Simulation summary

Compound; Symmetry; System; Functional; Remark; Result
bare β-Si3N4(10-10); -; "O atom (in C5H7O2; bonded to C, and to Si of the surface; one of 2 alike) of reacted acetylacetone (enol) (split into C5H7O2 (on Si) and H (on N)), coverage 0.76 per nm²"; PBEsol ΔSCF on r2SCAN+rVV10 geometries; "not checked against measurements; other products may be lower; less sure, as electrons probably drifted into a level that the hole pulls down"; core-level O 1s binding-energy shift (relative to O bonded to C in gaseous Hacac) 1.60 eV
HfO2 (amorphous) on WS2 (monolayer); -; "O atom (bonded to 3 Hf at 2.02 to 2.20 Å; 2.2 Å from the defect's centre; 4.1 Å into the amorphous HfO2 from the interface) at an O vacancy (charge +2; 3.2 Å into the amorphous HfO2 from the interface) in a stack"; r2SCAN ΔSCF on HSE06+D3(BJ) geometries; "atoms' shifts narrowly missed their lab check; one small model of the interface"; core-level O 1s binding-energy shift (relative to the mean line inside the amorphous HfO2 without the defect) 0.81 eV
hydroxyl-terminated hexagonal La2O3(0001) with a surface OH density of 10.0 nm⁻²; -; "O atom (in AlClHO; bonded to H and Al; accepting an H bond from O) of the adsorbed product of the step O-AlMeCl* + H2O → O-AlCl(OH)* + CH4 (earlier: AlMe2Cl monomer binds at O-H and loses Me as CH4), adsorbed at a surface density of 0.83 × 10¹⁴ per cm²"; r2SCAN ΔSCF on r2SCAN+rVV10 geometries; "not checked against measurements; one of several forms of this termination; the surface is metastable, as it has a lower form; the product may have lower forms; a little less sure, as it converged slowly"; "core-level O 1s binding-energy shift (relative to O bonded to 2 H in gaseous H2O) -4.29 eV; final-state (screening) part of the O 1s shift (relative to O bonded to 2 H in gaseous H2O) -2.33 eV"
amorphous ZrO2 on amorphous SiO2; -; "O atom (bonded to 1 Si at 1.63 Å and 2 Zr at 2.17 to 2.33 Å; 4.8 Å from the defect's centre; 0.1 Å into the amorphous ZrO2 from the interface) at an O vacancy (charge +2; 2.8 Å into the amorphous ZrO2 from the interface) in a stack"; PBEsol ΔSCF on HSE06 geometries; "atoms' shifts narrowly missed their lab check; one small model of the interface; includes a wider rearrangement of the stack; atoms move off their sites"; "core-level O 1s binding-energy shift (relative to the mean line inside the amorphous ZrO2 without the defect) 1.11 eV; initial-state part of the O 1s shift (relative to the mean line inside the amorphous ZrO2 without the defect) 0.45 eV; final-state (screening) part of the O 1s shift (relative to the mean line inside the amorphous ZrO2 without the defect) 0.66 eV"
alpha-alumina; -; Ga-on-Al substitution neighboring a Ga-on-Al substitution, charge 0, atom: O with 2 Al at 1.85 Å and 2 Ga at 2.05 Å, 2.0 Å from the defect; r2SCAN ΔSCF; such values missed their lab check; "core-level O 1s binding-energy shift (relative to the perfect crystal) -0.28 eV; initial-state part of the O 1s shift (relative to the perfect crystal) 0.04 eV; final-state (screening) part of the O 1s shift (relative to the perfect crystal) -0.32 eV"
a-Al2O3/a-InGaZnO4 stack; -; "O atom (bonded to 3 Al at 1.77 to 1.88 Å; 4.1 Å from the defect's centre; 3.7 Å into the amorphous Al2O3 from the interface) at an O vacancy with added 2 F (charge 0; 2.4 Å into the amorphous Al2O3 from the interface) in a stack"; r2SCAN ΔSCF on HSE06 geometries; "atoms' shifts narrowly missed their lab check; one small model of the interface"; core-level O 1s binding-energy shift (relative to the same atom without the defect) 0.51 eV
bare Cu(111) surface; -; "O atom (bonded to C and Sn, and to Cu of the surface; one of 2 alike) of intact adsorbed Sn(OMe)4, adsorbed at a surface density of 1.14 × 10¹⁴ per cm²"; RPBE ΔSCF on r2SCAN+rVV10 geometries; "not checked against measurements; partly dissociated, with a bond stretched by over 18%"; core-level O 1s binding-energy shift (relative to O bonded to C and Sn in gaseous Sn(OMe)4, after adding the adsorbate-free surface's work function) -2.19 eV
GeO2 on (001)-oriented Ge; -; "O atom (bonded to 2 Ge at 1.74 to 1.80 Å with an angle of 167°; 1.8 Å from the defect's centre; 0.5 Å into the Ge from the interface) at a Ge dangling bond (backed by two Ge and one O) (charge -1; 0.3 Å into the Ge from the interface) in a stack"; r2SCAN ΔSCF on HSE06 geometries; "atoms' shifts narrowly missed their lab check; one small model of the interface; includes this model's interface dipole"; core-level O 1s binding-energy shift (relative to the mean line inside the amorphous GeO2 without the defect) -2.09 eV
amorphous In-Ga oxide (In:Ga = 1:5); -; O atom (neighbours Ga at 1.89 Å (which has 5 O), Ga at 1.95 Å (6 O), Ga at 2.02 Å (5 O)), defect-free, quenched sample 8; HSE06 ΔSCF on r2SCAN geometries; "not checked against measurements; a learned potential made the glass"; core-level O 1s binding-energy shift (relative to its element's mean in the defect-free film) -0.33 eV
amorphous InGaZnO_x (In/Ga/Zn molar ratio 5/1/3); -; "O atom (neighbours Zn at 1.92 Å (which has 4 O), In at 2.06 Å (5 O), In at 2.18 Å (5 O), In at 2.59 Å (4 O); 3.6 Å from the defect) at an O vacancy (charge 0; the missing O was bonded to 2 In, 1 Ga and 1 Zn; nearest metals In at 1.7 Å, In at 1.9 Å, Zn at 2.6 Å, Ga at 3.2 Å and Ga at 3.3 Å)"; LAK ΔSCF on r2SCAN geometries; "not checked against measurements; a learned potential made the glass"; core-level O 1s binding-energy shift (relative to its element's mean in the defect-free film) -0.45 eV
Si(001)/SiO2/Hf0.5Zr0.5O2 stack; -; "O atom (bonded to 1 H at 0.97 Å, 1 Si at 1.68 Å and 1 Zr at 2.36 Å; bonded to the added H; 0.3 Å into the amorphous Hf0.5Zr0.5O2 from the SiO2/Hf0.5Zr0.5O2 interface nearest the channel's lower face) at interstitial H (charge +1; 1.0 Å into the amorphous Hf0.5Zr0.5O2 from the SiO2/Hf0.5Zr0.5O2 interface nearest the channel's lower face) in a stack"; r2SCAN ΔSCF on HSE06 geometries; "atoms' shifts narrowly missed their lab check; one small model of the interface; a final state kept from drawing electrons into an empty level; includes this model's interface dipole"; core-level O 1s binding-energy shift (relative to the mean line inside the amorphous SiO2 on the channel's upper face without the defect) 2.08 eV
amorphous In-Ga-Zn oxide (In:Ga:Zn = 10:1:1); -; O atom (neighbours In at 2.00 Å (which has 5 O), In at 2.09 Å (5 O), In at 2.12 Å (6 O)), defect-free, quenched sample 7; LAK ΔSCF on r2SCAN geometries; "not checked against measurements; a learned potential made the glass"; core-level O 1s binding-energy shift (relative to its element's mean in the defect-free film) -0.23 eV
monoclinic hafnium oxide; No. 14; Ti-on-Hf substitution neighboring a Sc-on-Hf substitution, charge -1, atom: O with 1 Ti at 1.83 Å, 1 Sc at 2.15 Å and 1 Hf at 2.16 Å, 1.8 Å from the defect; r2SCAN ΔSCF; such values missed their lab check; "core-level O 1s binding-energy shift (relative to the same site in the perfect crystal) -0.25 eV; core-level O 1s binding-energy shift (relative to the mean over O's sites in the perfect crystal) -0.49 eV; initial-state part of the O 1s shift (relative to the same site in the perfect crystal) 0.13 eV; final-state (screening) part of the O 1s shift (relative to the same site in the perfect crystal) -0.38 eV"
amorphous In-Ga-Zn oxide (In:Ga:Zn = 1:4:1); -; "O atom (of a hydroxyl; neighbours Ga at 1.90 Å (which has 4 O), Ga at 2.05 Å (5 O); H at 0.984 Å; 0.98 Å from the defect) at interstitial H (charge +1; as a hydroxyl; nearest metals Ga at 2.4 Å, Ga at 2.4 Å, Ga at 2.8 Å, Zn at 3.0 Å and Ga at 3.1 Å)"; r2SCAN ΔSCF; "a learned potential made the glass; without the cell's charged background, about 0.2 eV higher per unit of positive charge"; core-level O 1s binding-energy shift (relative to its element's mean in the defect-free film) 1.78 eV
a-In-Zn-O (cation ratio In:Zn = 2:1); -; "O atom (neighbours Zn at 2.01 Å (which has 4 O), In at 2.11 Å (5 O), In at 2.11 Å (6 O); 2.48 Å from the defect) at an O vacancy with one H 3.8 Å away (charge -1; as H on metal; the missing O was bonded to 3 In and 1 Zn; the metals nearest to the vacant site are Zn at 1.8 Å, In at 1.8 Å, In at 2.2 Å, Zn at 2.9 Å and In at 3.2 Å)"; r2SCAN ΔSCF; "not checked against measurements; a learned potential made the glass; it may ionize in a larger cell; metals trap two of the electrons, and in HSE06 such forms are almost never as stable as charge +1; without the cell's charged background, about 0.2 eV higher per unit of positive charge"; core-level O 1s binding-energy shift (relative to its element's mean in the defect-free film) -0.81 eV
zinc-blende InP; F-43m; Mg on In's site next to O on P's site, charge 0, atom: O with 1 Mg at 2.09 Å and 3 In at 2.33 Å, part of the defect; PBEsol ΔSCF on r2SCAN geometries; "such values missed their lab check; one k-point can split like atoms by about 0.3 eV"; core-level O 1s binding-energy shift (relative to O on P's site at charge +1) -0.18 eV
c-indium oxide; -; Ti-on-In substitution neighboring a Si-on-In substitution, charge +2, on the In site with 6 O at 2.13 to 2.23 Å, atom: O with 1 Si at 1.69 Å and 2 In at 2.33 to 2.47 Å, 1.7 Å from the defect; HSE06 ΔSCF on r2SCAN geometries; such values missed their lab check; core-level O 1s binding-energy shift (relative to the perfect crystal) 1.14 eV
Si4O5N2 on (001)-oriented Si; -; "added O atom (bonded to 2 Si at 1.64 Å with an angle of 122°; 3.6 Å into the amorphous Si4O5N2 from the interface) at an N dangling bond (backed by two Si) with O in place of the N (charge 0; 3.6 Å into the amorphous Si4O5N2 from the interface) in a stack"; r2SCAN ΔSCF on HSE06 geometries; "atoms' shifts narrowly missed their lab check; one small model of the interface"; core-level O 1s binding-energy shift (relative to the mean line inside the amorphous Si4O5N2 without the defect) -0.32 eV
amorphous InGaZnO_x (In/Ga/Zn molar ratio 4/1/1); -; O atom (neighbours Ga at 1.95 Å (which has 5 O), In at 2.14 Å (5 O), In at 2.16 Å (6 O), In at 2.20 Å (6 O)), pristine structure from quench run 5; r2SCAN ΔSCF; "not checked against measurements; a learned potential made the glass"; core-level O 1s binding-energy shift (relative to its element's mean in the defect-free film) 0.07 eV
a-In-Zn-O (cation ratio In:Zn = 1:1); -; O atom (neighbours Zn at 1.90 Å (which has 4 O), Zn at 1.91 Å (4 O), Zn at 1.94 Å (4 O), Zn at 2.36 Å (5 O)), pristine structure from quench run 5; LAK ΔSCF on r2SCAN geometries; "not checked against measurements; a learned potential made the glass"; core-level O 1s binding-energy shift (relative to its element's mean in the defect-free film) -0.49 eV
monoclinic HfO2(010) film with W(110) top and bottom electrodes and 5.6 × 10¹⁴ cm⁻² of extra oxygen; -; "O atom (bonded to 1 W at 1.96 Å and 2 Hf at 2.04 to 2.36 Å; 2.4 Å from the defect's centre; 2.2 Å into the monoclinic HfO2(010) from the electrode's outer plane) at interstitial O (1.3 Å outside the electrode's outer plane) in a stack"; PBEsol ΔSCF on r2SCAN geometries; "atoms' shifts narrowly missed their lab check; one small model of the interface"; "core-level O 1s binding-energy shift (relative to the same atom without the defect) -0.20 eV; initial-state part of the O 1s shift (relative to the same atom without the defect) -0.22 eV; final-state (screening) part of the O 1s shift (relative to the same atom without the defect) 0.02 eV"
bare, unpassivated (100) MgO; -; "O atom (bonded to C; O-C 1.14 Å; one of 2 alike) of intact adsorbed Mo(CO)6, adsorbed at a surface density of 0.71 × 10¹⁴ per cm²"; PBEsol ΔSCF on r2SCAN+rVV10 geometries; "not checked against measurements; a bond of the surface opens"; core-level O 1s binding-energy shift (relative to O bonded to C in gaseous hexacarbonylmolybdenum) -1.84 eV
a-SiO2/β-Ga2O3(001); -; mean line of the regular O atoms inside the amorphous SiO2 in a stack; PBEsol ΔSCF on HSE06 geometries; "one small model of the interface; includes this model's interface dipole"; core-level O 1s binding-energy shift (relative to the mean line inside the β-Ga2O3) 0.86 eV
SiO2/strained-Si0.75Ge0.25(001) (in-plane lattice constant of Si); -; "O atom (bonded to 2 Si at 1.59 to 1.70 Å with an angle of 161°; 2.4 Å from the defect's centre; 0.4 Å into the Si0.75Ge0.25 from the interface) at a Ge vacancy (charge 0; 2.1 Å into the Si0.75Ge0.25 from the interface) in a stack"; r2SCAN ΔSCF on HSE06 geometries; "atoms' shifts narrowly missed their lab check; one small model of the interface; the alloy is an ordered stand-in"; core-level O 1s binding-energy shift (relative to the same atom without the defect) -0.82 eV
TiSi2(001) (Strukturbericht C54, clean surface); -; O atom (bonded to C, and to Si and Ti of the surface) of intact adsorbed HCHO, adsorbed at a surface density of 0.64 × 10¹⁴ per cm²; PBEsol ΔSCF on r2SCAN+rVV10 geometries; "not checked against measurements; the thin slab distorts; the surface is metastable, as it has a lower form"; core-level O 1s binding-energy shift (relative to O bonded to C in gaseous HCHO, after adding the adsorbate-free surface's work function) -3.69 eV
a-HfO2/a-InGa3Zn2O8 stack; -; "O atom (bonded to 1 Ga at 1.98 Å and 3 Hf at 2.19 to 2.35 Å; 2.2 Å from the defect's centre; 1.4 Å into the amorphous HfO2 from the interface) at an O vacancy (charge +2; 2.0 Å into the amorphous HfO2 from the interface) in a stack"; HSE06 ΔSCF; "atoms' shifts narrowly missed their lab check; one small model of the interface"; core-level O 1s binding-energy shift (relative to the same atom without the defect) 0.35 eV
amorphous InGaZnO_x (In/Ga/Zn molar ratio 5/1/6); -; "O atom (of a hydroxyl; neighbours In at 2.23 Å (which has 6 O), In at 2.30 Å (6 O), In at 2.48 Å (6 O); H at 0.974 Å; 0.97 Å from the defect) at interstitial H (charge +1; as a hydroxyl; nearest metals In at 2.6 Å, Zn at 2.7 Å, In at 2.8 Å, In at 2.8 Å and Ga at 2.9 Å)"; HSE06 ΔSCF on r2SCAN geometries; "a learned potential made the glass; without the cell's charged background, about 0.2 eV higher per unit of positive charge"; core-level O 1s binding-energy shift (relative to its element's mean in the defect-free film) 1.49 eV
W(110)–amorphous Al2O3–W(110) junction with O added at an areal density of 6.2 nm⁻²; -; "O atom (bonded to 3 Al at 1.73 to 1.82 Å; 2.8 Å from the defect's centre; 3.3 Å into the amorphous Al2O3 from the electrode's outer plane) at N on O's site (1.2 Å outside the electrode's outer plane) in a stack"; LAK ΔSCF on r2SCAN geometries; "atoms' shifts narrowly missed their lab check; one small model of the interface; the stack has a lower, rebuilt form; the shift's zero is unsure by a few tenths of an eV"; core-level O 1s binding-energy shift (relative to the mean line 3 to 5.5 Å from the metal in the amorphous Al2O3 without the defect) -0.19 eV
a-HfO2/a-Al2O3 stack; -; "O atom (bonded to 4 Al at 1.84 to 1.90 Å; 4.4 Å from the defect's centre; 3.5 Å into the amorphous Al2O3 from the interface) at an O vacancy (charge +2; 5.1 Å into the amorphous Al2O3 from the interface) in a stack"; HSE06 ΔSCF; "atoms' shifts narrowly missed their lab check; one small model of the interface; includes a wider rearrangement of the stack"; core-level O 1s binding-energy shift (relative to the mean line inside the amorphous Al2O3 without the defect) 2.11 eV
nitrided SiO2 layer on the basal faces of 4H-SiC; -; "O atom (bonded to 2 Si at 1.63 to 1.64 Å with an angle of 119°; 3.6 Å from the defect's centre; 0.9 Å into the amorphous SiO2 from the interface at the Si face (0001) of 4H-SiC) at interstitial H (charge -1; 3.1 Å into the amorphous SiO2 from the interface at the Si face (0001) of 4H-SiC) in a stack"; r2SCAN ΔSCF on HSE06 geometries; "atoms' shifts narrowly missed their lab check; one small model of the interface"; core-level O 1s binding-energy shift (relative to the mean line inside the amorphous SiO2 without the defect) -1.31 eV
alpha-quartz silica; -; Mg-on-Si substitution neighboring a Ga-on-Si substitution, charge -1, atom: O with 1 O at 1.52 Å, 1 Ga at 1.97 Å and 1 Mg at 1.98 Å, 2.0 Å from the defect; PBEsol ΔSCF on r2SCAN geometries; "such values missed their lab check; less sure, as charge may have moved towards the hole"; core-level O 1s binding-energy shift (relative to the perfect crystal) -0.15 eV
a-Ga-Zn-O (cation ratio Ga:Zn = 5:1); -; "O atom (neighbours Ga at 1.86 Å (which has 4 O), Ga at 1.90 Å (4 O), Ga at 1.94 Å (3 O); 2.88 Å from the defect) at an O vacancy with one H 2.2 Å away (charge -1; as H on metal; the missing O was bonded to 2 Ga and 1 Zn; the metals nearest to the vacant site are Ga at 1.6 Å, Ga at 1.7 Å, Zn at 2.4 Å, Ga at 3.0 Å and Ga at 3.1 Å)"; r2SCAN ΔSCF; "not checked against measurements; a learned potential made the glass; metals trap two of the electrons; without the cell's charged background, about 0.2 eV higher per unit of positive charge"; core-level O 1s binding-energy shift (relative to its element's mean in the defect-free film) 0.43 eV